Compound & Case & Theory & Remark & Result \\
\hline
non-crystalline Al2O3 with 7.2 surface OH groups per square nanometer & Mo(CO)6 adsorbed on a full inhibitor layer of CF3COOH (bound by CF3COOH + OH* → C2O2F3* + H2O; 3.6 per nm²), less one molecule per cell,, in-plane cell area 1.11 nm² & transition-state theory on r2SCAN+rVV10 & not checked against measurements; one patch of a glass that a learned potential made; the slab has a lower form; with estimated vibrations & Arrhenius activation energy of molecular desorption (250 °C) 1.00 eV; log10 of the prefactor of molecular desorption in s⁻¹ (250 °C) 16.7; log10 of the rate constant of molecular desorption in s⁻¹ (150 °C) 4.7; log10 of the rate constant of molecular desorption in s⁻¹ (250 °C) 7.0; log10 of the rate constant of molecular desorption in s⁻¹ (350 °C) 8.6 \\
amorphous Si3N4 film surface with NH2 and NH site densities of 4.3 and 4.3 nm⁻², respectively & (cyclopentadienyl)tris(dimethylamido)hafnium adsorbed on a full inhibitor layer of trichloro(propyl)silane (bound by Si(nPr)Cl3 + H* → SiC3H7Cl2* + HCl; 2.6 per nm²), in-plane cell area 1.16 nm² & transition-state theory on HSE06-D3(BJ)//r2SCAN+rVV10 & not checked against measurements; one patch of a glass that a learned potential made; the slab has a lower form; with estimated vibrations & Arrhenius activation energy of molecular desorption (250 °C) 0.71 eV; log10 of the rate constant of molecular desorption in s⁻¹ (150 °C) 10.6; log10 of the rate constant of molecular desorption in s⁻¹ (250 °C) 12.2 \\
methyl-functionalized amorphous SiO2 (model of SiOCH) with 2.8 Si-CH3/nm² and 1.4 OH/nm² & SiHCl3 adsorbed, in-plane cell area 1.45 nm² & transition-state theory on HSE06-D3(BJ)//r2SCAN+rVV10 & not checked against measurements; one patch of a glass that a learned potential made; the slab may have a lower form & Arrhenius activation energy of molecular desorption (250 °C) 0.52 eV; log10 of the rate constant of molecular desorption in s⁻¹ (150 °C) 9.7; log10 of the rate constant of molecular desorption in s⁻¹ (250 °C) 10.9; log10 of the rate constant of molecular desorption in s⁻¹ (350 °C) 11.7; log10 of the rate constant of molecular desorption in s⁻¹ (450 °C) 12.3 \\
clean (0001) facet of Ru & tricarbonyl(2,3-dimethylbutadiene)ruthenium adsorbed on a full inhibitor layer of bis(dimethylamino)dimethylsilane (bound by SiMe2(NMe2)2 → SiC6H17N2* + ½ H2; 1.9 per nm²), less one molecule per cell,, in-plane cell area 1.57 nm² & transition-state theory on rev-vdW-DF2//r2SCAN+rVV10 & not checked against measurements; with estimated vibrations & Arrhenius activation energy of molecular desorption (250 °C) 3.12 eV; log10 of the rate constant of molecular desorption in s⁻¹ (150 °C) -17.4; log10 of the rate constant of molecular desorption in s⁻¹ (250 °C) -10.3; log10 of the rate constant of molecular desorption in s⁻¹ (350 °C) -5.5 \\
clean TiN(100) & bis(cyclopentadienyl)ruthenium adsorbed on a full inhibitor layer of butylphosphonic acid (bound by BuPO3H2 → PC4H10O3* + ½ H2; 5.6 per nm²), less one molecule per cell,, in-plane cell area 1.78 nm² & transition-state theory on r2SCAN+rVV10 & not checked against measurements; with estimated vibrations & Arrhenius activation energy of molecular desorption (250 °C) 0.50 eV; log10 of the prefactor of molecular desorption in s⁻¹ (250 °C) 16.3; log10 of the rate constant of molecular desorption in s⁻¹ (150 °C) 10.3; log10 of the rate constant of molecular desorption in s⁻¹ (250 °C) 11.4; log10 of the rate constant of molecular desorption in s⁻¹ (350 °C) 12.2 \\
clean (110) facet of W & Mo(CO)6 adsorbed on a full inhibitor layer of 1,2,4-triazole (bound by triazole → C2H3N3*; 2.7 per nm²), less one molecule per cell,, in-plane cell area 1.48 nm² & transition-state theory on r2SCAN+rVV10 & not checked against measurements; with estimated vibrations & Arrhenius activation energy of molecular desorption (250 °C) 5.19 eV; log10 of the prefactor of molecular desorption in s⁻¹ (250 °C) 19.5; log10 of the rate constant of molecular desorption in s⁻¹ (150 °C) -42.4; log10 of the rate constant of molecular desorption in s⁻¹ (250 °C) -30.5; log10 of the rate constant of molecular desorption in s⁻¹ (350 °C) -22.5 \\
non-crystalline Ta2O5 with 4.7 surface OH groups per square nanometer & H2O adsorbed on a full inhibitor layer of butanethiol (bound by BuSH + OH* → C4H9S* + H2O; 3.1 per nm²), in-plane cell area 1.27 nm² & transition-state theory on optB88-vdW//r2SCAN+rVV10 & r2SCAN+rVV10 missed its lab check on layers' densities and losses; one patch of a glass that a learned potential made; the slab has a lower form & Arrhenius activation energy of molecular desorption (250 °C) 0.74 eV; log10 of the rate constant of molecular desorption in s⁻¹ (150 °C) 7.8; log10 of the rate constant of molecular desorption in s⁻¹ (250 °C) 9.5; log10 of the rate constant of molecular desorption in s⁻¹ (350 °C) 10.7; log10 of the rate constant of molecular desorption in s⁻¹ (450 °C) 11.5 \\
bare Mo(110) & hexafluoroacetylacetone (enol) adsorbed, 1.12 nm² cell & transition-state theory on r2SCAN+rVV10 & - & Arrhenius activation energy of molecular desorption (250 °C) 3.62 eV; log10 of the prefactor of molecular desorption in s⁻¹ (250 °C) 19.5; log10 of the rate constant of molecular desorption in s⁻¹ (150 °C) -23.7; log10 of the rate constant of molecular desorption in s⁻¹ (250 °C) -15.4; log10 of the rate constant of molecular desorption in s⁻¹ (350 °C) -9.8; log10 of the rate constant of molecular desorption in s⁻¹ (450 °C) -5.8 \\